PBEsol on HSE06 geometries run on a-SiO2/a-InGaZnO4 stack, Ga vacancy with added 2 H (charge +1; 2.1 Å into the amorphous InGaZnO4 from the interface; nearest its centre are H at 1.0 Å, H at 1.2 Å and O at 1.7 Å) in a stack (remark: atoms' shifts narrowly missed their lab check; one small model of the interface; includes a wider rearrangement of the stack; an unsure alignment; atoms move off their sites) finished: initial-state O 1s binding-energy shift caused by the defect (one atom 4.0 Å from the defect's centre) = 1.04 eV, initial-state O 1s binding-energy shift caused by the defect (one atom 4.1 Å from the defect's centre) = -0.31 eV
PBEsol on HSE06 geometries run on a-ZrO2/a-Al2O3 stack, O vacancy (charge +1; spin moment 1 μB; 0.1 Å into the amorphous Al2O3 from the interface; nearest its centre are O at 0.3 Å, Al at 1.8 Å and Zr at 2.1 Å) in a stack (remark: atoms' shifts narrowly missed their lab check; one small model of the interface; atoms move off their sites; the defect has rebonded away from its first site) finished: initial-state O 1s binding-energy shift caused by the defect (one atom 3.3 Å from the defect's centre) = 0.26 eV, initial-state O 1s binding-energy shift caused by the defect (one atom 3.4 Å from the defect's centre) = 0.17 eV, initial-state O 1s binding-energy shift caused by the defect (one atom 3.5 Å from the defect's centre) = 0.18 eV, initial-state Al 2p binding-energy shift caused by the defect (one atom 3.5 Å from the defect's centre) = 0.17 eV, initial-state Al 2p binding-energy shift caused by the defect (one atom 3.6 Å from the defect's centre) = 0.28 eV